Within PBEsol ΔSCF on r2SCAN+rVV10 geometries, a C atom (in a molecule with no bond to the surface; bonded to 2 H and 2 C; C-C 1.53 Å) of intact adsorbed BuPO3H2 on α-cristobalite SiO2(101) slab with single (Q3) silanols at a coverage of 4.9 nm⁻² (adsorbate coverage of 0.61 per nm²) (remark: not checked against measurements) is found to have a core-level C 1s binding-energy shift (relative to C bonded to 2 H and 2 C in gaseous BuPO3H2, 1.52 and 1.53 Å from its heavy neighbours) of -0.14 eV. A Zn atom (neighbours O at 1.86, 1.90 and 2.11 Å; nearest metal Ga at 2.75 Å; 2.11 Å from the defect) at an O vacancy (charge +1; the missing O was bonded to 2 Ga and 1 Zn; nearest metals Ga at 1.8 Å, Ga at 1.8 Å, Zn at 2.1 Å, Zn at 2.9 Å and Zn at 3.6 Å) in amorphous InGaZnO4 of low density (5.24 g/cm³) was studied in r2SCAN (remark: not checked against measurements; a learned potential made the glass; the structure isn't a minimum in HSE06; the isotropic part lacks core polarization; this form is never the stable one in HSE06), where its Fermi contact term a_iso for ⁶⁷Zn equals 15.5 MHz, its ⁶⁷Zn hyperfine principal value (smallest in magnitude) equals 5.7 MHz, its ⁶⁷Zn HFC tensor principal value of intermediate magnitude equals 10.6 MHz and its largest-magnitude principal value of the ⁶⁷Zn hyperfine tensor equals 30.1 MHz. the reaction Ru(cod)(CO)2* → Ru(cod)(CO)* + CO* on Ru(0001) (cod: 1,5-cyclooctadiene) was studied in harmonic transition-state theory on RPBE//rev-vdW-DF2, where its log10 of the forward rate constant in s⁻¹ at 200 °C equals 11.7, its log10 of the forward rate constant in s⁻¹ at 300 °C equals 12.2, its log10 of the forward rate constant in s⁻¹ at 400 °C equals 12.5 and its log10 k_b (s⁻¹ per site, unit coverages) at 300 °C equals 6.5.